{"compound": "oxygen-vacancy–chlorine complex near the interface of an amorphous Al2O3 film on amorphous InGaZnO4", "system": "2.0 angstroms inside the Al2O3 (amorphous) from interface 1", "method": "r2SCAN", "remark": "one site in one model; a lower structure may be missing; not checked against measurements", "energy of reaction for passivation, atoms referenced to Cl2 molecules, Fermi energy at midgap of a-InGaZnO4 (negative = exothermic) [eV]": -1.29, "passivation energy relative to HCl less 1/2 H2, E_F at midgap of amorphous InGaZnO4 (negative if exothermic) [eV]": -0.32}
{"compound": "O vacancy–Cl complex near the amorphous Al2O3/bixbyite In2O3(001) interface", "system": "1.9 angstroms inside the Al2O3 (amorphous) from interface 1", "method": "HSE06", "remark": "one site in one model; includes a wider rearrangement of the stack; a lower structure may be missing; not checked against measurements", "passivation reaction energy E_r w.r.t. molecular Cl2, with the Fermi level midway between the VBM and CBM of In2O3 in the bixbyite structure (negative values exothermic) [eV]": 0.86, "passivation reaction energy (negative if exothermic) from HCl, releasing 1/2 H2 (Fermi level at mid-gap of bixbyite In2O3) [eV]": 1.84}
{"compound": "an O vacancy with added 2 Cl near the interface of amorphous SiO2 on amorphous InGaZnO4 (model 2)", "system": "1.2 Å into the amorphous InGaZnO4 from interface 1", "method": "HSE06", "remark": "one site in one model; the defect moves or rebonds away from this site; a nearby site is lower; a lower structure may be missing; includes a wider rearrangement of the stack; not checked against measurements", "energy of reaction for passivation, atoms referenced to Cl2 molecules, Fermi energy at midgap of a-InGaZnO4 (negative = exothermic) [eV]": 0.24, "ΔE for passivation by 2 HCl with H2 released, negative if exothermic, E_F at mid-gap of a-InGaZnO4 [eV]": 2.20}
{"compound": "threefold-coordinated Si site (two Si neighbors, one O neighbor) with Cl added to its dangling bond near the HfO2/Si(001) boundary", "system": "0.6 Å from the bottom HfO2/Si(001) interface (interface 2), on the Si side", "method": "HSE06", "remark": "one site in one model; the site was built around H, so may be tight; a lower structure may be missing; not checked against measurements", "defect passivation energy with chemical potentials set by Cl2 molecules (Fermi energy at Si midgap, negative if exothermic) [eV]": -2.75, "reaction energy ΔE of defect + HCl → passivated defect + 1/2 H2 (Fermi level at Si midgap, negative when exothermic) [eV]": -1.77}